Simulation summary

Task: estimate the r2SCAN result for RuB in P63/mmc.
Answer: unscreened intraband plasma energy 5.71 eV, unscreened plasma energy (minimum over polarisation directions) 2.85 eV, lowest-energy plasmon 1.45 eV, interband absorption onset energy 0.49 eV, transparency window width above the plasmon energy 0.00 eV and solar-weighted absorptance of an optically thick sample 49 %

Task: estimate the r2SCAN result for orthorhombic Ni4SiB in Pnma, no. 62.
Answer: unscreened intraband plasma energy 3.96 eV, unscreened plasma energy (minimum over polarisation directions) 3.22 eV, lowest-energy plasmon 16.82 eV, solar-weighted absorptance of an optically thick sample 45 %, daylight transmittance of a 10 nm film 26 % and width of the hyperbolic region 0.00 eV